Simulation summary

Formula, Space group, Theory, Result
ZrMnAs, #139, r²SCAN, number of 4p electrons per arsenic atom in filled states 3.9; normalized first moment of the occupied As 4p projected density of states about E_F -4.61 eV
Y3NiZn3Ge2, #189, r²SCAN, number of 4s electrons per germanium atom in filled states 1.4; normalized first moment of the occupied Ge 4s projected density of states about E_F -8.73 eV; number of 4p electrons per germanium atom in filled states 3.5; normalized first moment of the occupied Ge 4p projected density of states about E_F -2.45 eV
Y8NSe3S4, #166, r²SCAN, number of 3p electrons per sulfur atom in filled states 4.7; normalized first moment of the occupied S 3p projected density of states about E_F -5.33 eV
C14H6CrO6S, #2, r²SCAN+rVV10, number of 2p electrons per oxygen atom in filled states 4.3; centre of gravity of the occupied O 2p states with respect to the top of the valence band -6.47 eV; number of 3p electrons per sulfur atom in filled states 4.1; centre of gravity of the occupied S 3p states with respect to the top of the valence band -2.86 eV
LaNi5B2, #71, r²SCAN, number of 5d electrons per lanthanum atom in filled states 2.4; normalized first moment of the occupied La 5d projected density of states about E_F -3.20 eV; number of 4f electrons per lanthanum atom in filled states 0.2; normalized first moment of the occupied La 4f projected density of states about E_F -2.20 eV; number of 3d electrons per nickel atom in filled states 8.8; normalized first moment of the occupied Ni 3d projected density of states about E_F -2.23 eV
TaRh6Pt2, C2/m, r²SCAN, number of 5d electrons per tantalum atom in filled states 3.7; normalized first moment of the occupied Ta 5d projected density of states about E_F -3.35 eV; number of 4d electrons per rhodium atom in filled states 8.2; normalized first moment of the occupied Rh 4d projected density of states about E_F -2.85 eV; number of 5d electrons per platinum atom in filled states 8.8; normalized first moment of the occupied Pt 5d projected density of states about E_F -3.97 eV
Ba6IrPd, #12, r²SCAN+rVV10, number of 5p electrons per barium atom in filled states 6.0; normalized first moment of the occupied Ba 5p projected density of states about E_F -14.16 eV; number of 5d electrons per iridium atom in filled states 8.9; normalized first moment of the occupied Ir 5d projected density of states about E_F -1.95 eV; number of 4d electrons per palladium atom in filled states 9.7; normalized first moment of the occupied Pd 4d projected density of states about E_F -2.86 eV
Na6CaI8, Fm-3m, r²SCAN+rVV10, number of 5p electrons per iodine atom in filled states 5.7; centre of gravity of the occupied I 5p states with respect to the top of the valence band -1.00 eV
Ba2Pt4CuSb3, #115, r²SCAN, number of 5s electrons per antimony atom in filled states 1.7; normalized first moment of the occupied Sb 5s projected density of states about E_F -9.92 eV; number of 5p electrons per antimony atom in filled states 3.7; normalized first moment of the occupied Sb 5p projected density of states about E_F -3.70 eV
InO(OH), #31, r²SCAN, number of 1s electrons per hydrogen atom in filled states 0.3; centre of gravity of the occupied H 1s states with respect to the top of the valence band -5.47 eV
Cs5LiSb2, #194, r²SCAN+rVV10, number of 5p electrons per cesium atom in filled states 6.0; centre of gravity of the occupied Cs 5p states with respect to the top of the valence band -9.89 eV; number of 5s electrons per antimony atom in filled states 1.8; centre of gravity of the occupied Sb 5s states with respect to the top of the valence band -7.31 eV; number of 5p electrons per antimony atom in filled states 4.8; centre of gravity of the occupied Sb 5p states with respect to the top of the valence band -0.51 eV
C10H12Br4Cl2CuN2O, #2, r²SCAN+rVV10, number of 2p electrons per carbon atom in filled states 2.6; centre of gravity of the occupied C 2p states with respect to the top of the valence band -5.69 eV; number of 2p electrons per oxygen atom in filled states 5.0; centre of gravity of the occupied O 2p states with respect to the top of the valence band -4.55 eV; number of 4p electrons per bromine atom in filled states 5.6; centre of gravity of the occupied Br 4p states with respect to the top of the valence band -1.39 eV
LaTh3As4, #65, r²SCAN+rVV10, number of 4s electrons per arsenic atom in filled states 1.4; normalized first moment of the occupied As 4s projected density of states about E_F -10.92 eV; number of 4p electrons per arsenic atom in filled states 3.7; normalized first moment of the occupied As 4p projected density of states about E_F -3.06 eV
InGaIrO6, #163, r²SCAN, number of 5s electrons per indium atom in filled states 0.5; centre of gravity of the occupied In 5s states with respect to the top of the valence band -5.80 eV; number of 5p electrons per indium atom in filled states 0.7; centre of gravity of the occupied In 5p states with respect to the top of the valence band -4.24 eV; number of 4s electrons per gallium atom in filled states 0.5; centre of gravity of the occupied Ga 4s states with respect to the top of the valence band -6.07 eV
K2Hg2TeO6, C2/m, r²SCAN, number of 3p electrons per potassium atom in filled states 6.0; centre of gravity of the occupied K 3p states with respect to the top of the valence band -12.59 eV; number of 5d electrons per mercury atom in filled states 9.9; centre of gravity of the occupied Hg 5d states with respect to the top of the valence band -5.46 eV; number of 5s electrons per tellurium atom in filled states 0.7; centre of gravity of the occupied Te 5s states with respect to the top of the valence band -9.53 eV
K2TcO4, C2/m, r²SCAN, number of 3p electrons per potassium atom in filled states 6.0; centre of gravity of the occupied K 3p states with respect to the top of the valence band -14.04 eV; number of 4d electrons per technetium atom in filled states 4.4; centre of gravity of the occupied Tc 4d states with respect to the top of the valence band -6.51 eV; number of 2p electrons per oxygen atom in filled states 4.8; centre of gravity of the occupied O 2p states with respect to the top of the valence band -4.64 eV